Calculated properties

Compound	Space group	Functional	Result
Ca3AgZn8	R3m	r²SCAN	maximum ρλ over the transport axes 15.3 ×10⁻¹⁶ Ω m²
Ni3Te2Se4	C2/m	r²SCAN	maximum ρλ over the transport axes 71.8 ×10⁻¹⁶ Ω m²
Hf$_2$NbMn$_8$Al	P3m1	r²SCAN	maximum ρλ over the transport axes 57.9 ×10⁻¹⁶ Ω m²
MgCu$_2$Al$_5$	Immm	r²SCAN	maximum ρλ over the transport axes 15.1 ×10⁻¹⁶ Ω m²
Y2Zn3	Cmcm	r²SCAN	maximum ρλ over the transport axes 34.1 ×10⁻¹⁶ Ω m²; current spin polarization 12 %
La$_2$GaAl	P2$_1$/m	r²SCAN	maximum ρλ over the transport axes 40.7 ×10⁻¹⁶ Ω m²; current spin polarization 16 %
Sr3ScTi2O9	P-3m1	r²SCAN	maximum ρλ over the transport axes 45.9 ×10⁻¹⁶ Ω m²; current spin polarization -98 %
LaPd$_6$Sn$_4$	P-6m2	r²SCAN	maximum ρλ over the transport axes 22.6 ×10⁻¹⁶ Ω m²
MgIn$_{12}$Bi$_3$	P4/mmm	r²SCAN	maximum ρλ over the transport axes 15.1 ×10⁻¹⁶ Ω m²
ScPt$_2$Si$_2$	C2/m	r²SCAN	maximum ρλ over the transport axes 20.9 ×10⁻¹⁶ Ω m²
Fe$_3$RhIr$_2$	Cmmm	r²SCAN	maximum ρλ over the transport axes 61.6 ×10⁻¹⁶ Ω m²
Sr$_2$Ni$_{12}$Ge$_7$	P-6	r²SCAN	maximum ρλ over the transport axes 35.5 ×10⁻¹⁶ Ω m²
Fe$_{14}$RhIr	P4/mmm	r²SCAN	maximum ρλ over the transport axes 11.0 ×10⁻¹⁶ Ω m²; current spin polarization 40 %
Mg$_2$In$_5$Bi	Pbam	r²SCAN	maximum ρλ over the transport axes 15.1 ×10⁻¹⁶ Ω m²
Ba$_4$Ag$_2$Zn	I4/mmm	r²SCAN	maximum ρλ over the transport axes 16.9 ×10⁻¹⁶ Ω m²
MoPt	Amm2	r²SCAN	maximum ρλ over the transport axes 16.0 ×10⁻¹⁶ Ω m²
Ba$_2$PdPtGa$_6$	R-3m	r²SCAN	maximum ρλ over the transport axes 48.2 ×10⁻¹⁶ Ω m²
W$_3$Mo$_4$	I4/mmm	r²SCAN	maximum ρλ over the transport axes 8.41 ×10⁻¹⁶ Ω m²
BaGe	I4$_1$/amd	r²SCAN	maximum ρλ over the transport axes 737 ×10⁻¹⁶ Ω m²
Ba$_6$TeSe$_3$Cl$_2$	C2/m	r²SCAN+rVV10	maximum ρλ over the transport axes 36.1 ×10⁻¹⁶ Ω m²
Ba2AuGa4Al3	P-4m2	r²SCAN	maximum ρλ over the transport axes 40.4 ×10⁻¹⁶ Ω m²
CaAg3Ga2	Cmmm	r²SCAN	maximum ρλ over the transport axes 17.4 ×10⁻¹⁶ Ω m²
La$_4$SbP$_3$	Pmmm	r²SCAN+rVV10	maximum ρλ over the transport axes 556 ×10⁻¹⁶ Ω m²
AuTeO$_4$	Cmmm	r²SCAN+rVV10	maximum ρλ over the transport axes 82.1 ×10⁻¹⁶ Ω m²
La3Au2Zn	Cmmm	r²SCAN	maximum ρλ over the transport axes 16.9 ×10⁻¹⁶ Ω m²
Ni$_6$SnGe	P-6m2	r²SCAN	maximum ρλ over the transport axes 19.9 ×10⁻¹⁶ Ω m²
SrAu$_2$Sn	P6$_3$/mmc	r²SCAN	maximum ρλ over the transport axes 57.0 ×10⁻¹⁶ Ω m²
CrIrO$_4$	P2/c	r²SCAN+U	maximum ρλ over the transport axes 45.6 ×10⁻¹⁶ Ω m²; current spin polarization 85 %
La$_2$RhAg$_2$	C2/m	r²SCAN	maximum ρλ over the transport axes 32.8 ×10⁻¹⁶ Ω m²
Pt$_6$AuZn	P4/mmm	r²SCAN	maximum ρλ over the transport axes 8.15 ×10⁻¹⁶ Ω m²
Mg$_5$PdAg$_4$	P4/mmm	r²SCAN	maximum ρλ over the transport axes 11.0 ×10⁻¹⁶ Ω m²
MnCrN$_2$	P6$_3$/mmc	r²SCAN	maximum ρλ over the transport axes 34.9 ×10⁻¹⁶ Ω m²